At the r2SCAN level, the (100) surface of MnAu6Ag2 [C2/m] (8.6 Å film) shows a total magnetic moment per atom of 0.52 Bohr magnetons per atom.

According to HSE06, Mn2Pd3 [I4/mmm] (remark: not the ground state) has a total magnetic moment per atom of 1.93 Bohr magnetons per atom.

According to HSE06, NiI3 [P321] (remark: doubtful) has a total magnetic moment per atom of 0.06 Bohr magnetons per atom.

At the r2SCAN level, the (100) surface of VRh2Ga [I4/mmm] (7.8 Å film) shows a total magnetic moment per atom of 0.23 Bohr magnetons per atom.

According to HISS, rhombohedral PrAlO3 has a total magnetic moment per atom of 0.40 Bohr magnetons per atom.

At the HISS level, the (100) surface of ScFeSi [I4/mmm] (7.7 Å film) shows a total magnetic moment per atom of 0.66 Bohr magnetons per atom.

At the PBEsol level, the (100) surface of SrV3O8 [C2/m] (4.3 Å film) shows a total magnetic moment per atom of 0.08 Bohr magnetons per atom.

At the PBEsol level, Pt2CoCu4 [C2/m] shows a total magnetic moment per atom of 0.23 Bohr magnetons per atom.

At the r2SCAN level, the (110) surface of Ir5CoAl4 [P4/mmm] (8.4 Å film) shows a total magnetic moment per atom of 0.30 Bohr magnetons per atom.

According to PBEsol, TiPd3Zn2 [P4/mmm] has a total magnetic moment per atom of 0.04 Bohr magnetons per atom.

According to MVS, VPd3 [P6_3/mmc] has a total magnetic moment per atom of 0.34 Bohr magnetons per atom.

According to r2SCAN, La4Ni3Pt3Mn2Si8 [C2] has a total magnetic moment per atom of 0.34 Bohr magnetons per atom.

At the HISS level, the (101) surface of Fe8N [I4/mmm] (12.4 Å film) shows a total magnetic moment per atom of 2.57 Bohr magnetons per atom.

According to WC, TiFe2Rh [F-43m] has a total magnetic moment per atom of 1.19 Bohr magnetons per atom.

According to HSE06, a (100) surface slab of Pd7Ni5 (about 11 Å thick, with Co for the outermost Ni) (remark: doubtful: the cells may be in different spin or electronic states, so their differences needn't come from the stated change) has a total magnetic moment per atom of 0.73 Bohr magnetons per atom.

At the HISS level, the (001) surface of Pt5Ni7 [C2/m] (16.4 Å film) (remark: doubtful: the cells may be in different spin or electronic states, so their differences needn't come from the stated change) shows a total magnetic moment per atom of 0.74 Bohr magnetons per atom.

According to PBEsol, the (100) surface of ScCoFeGe2 [I-4m2] (3.9 Å film) has a total magnetic moment per atom of 0.41 Bohr magnetons per atom.

At the r2SCAN+rVV10 level, the (10-10) surface of CoPtCu4 [P-3m1] (13.5 Å film) shows a total magnetic moment per atom of 0.30 Bohr magnetons per atom.

At the PBEsol level, the (10-10) surface of NbMnAs [P-62m] (22.3 Å film) (remark: not the ground state; doubtful) shows a total magnetic moment per atom of 0.44 Bohr magnetons per atom.

At the HISS level, the (110) surface of MnRh2Ga [Fm-3m] (10.6 Å film) shows a total magnetic moment per atom of 1.26 Bohr magnetons per atom.

At the HSE12s level, the (100) surface of Cs2MoOCl5 [I4mm] (3.6 Å film) shows a total magnetic moment per atom of 0.11 Bohr magnetons per atom.

According to PBEsol+SOC, a (001) film of NiAu (about 14 Å thick) has a total magnetic moment per atom of 0.25 Bohr magnetons per atom.

According to r2SCAN, CsCrTe2 [R-3m] has a total magnetic moment per atom of 0.75 Bohr magnetons per atom.

According to HISS, the (001) surface of Fe2Pd5 [C2/c] (3.5 Å film) has a total magnetic moment per atom of 1.19 Bohr magnetons per atom.

According to PBEsol, a (101) surface slab of EuRu2As2 (about 8 Å thick) has a total magnetic moment per atom of 1.37 Bohr magnetons per atom.

At the MS0 level, the (0001) surface of Ru3Co [P6_3/mmc] (4.2 Å film) shows a total magnetic moment per atom of 0.32 Bohr magnetons per atom.

At the r2SCAN+D3(BJ)-ATM level, a 2D sheet of Hf2Ti2VSe10 [C2/m] (2 layers) shows a total magnetic moment per atom of 0.09 Bohr magnetons per atom.

According to HSEsol, the (001) surface of CrCu8 [I4/mmm] (7.3 Å film) has a total magnetic moment per atom of 0.52 Bohr magnetons per atom.

At the HISS level, the (10-10) surface of IrCo [P-3m1] (4.6 Å film) shows a total magnetic moment per atom of 1.54 Bohr magnetons per atom.

At the vdW-DF level, the (110) surface of VMnCoSi [F-43m] (5.9 Å film) shows a total magnetic moment per atom of 0.08 Bohr magnetons per atom.

According to HSE06, the (11-20) surface of UHg2 [P6/mmm] (7.6 Å film) has a total magnetic moment per atom of 1.14 Bohr magnetons per atom.

At the HSE06 level, CoPtCu12 [R-3] (remark: not the ground state) shows a total magnetic moment per atom of 0.14 Bohr magnetons per atom.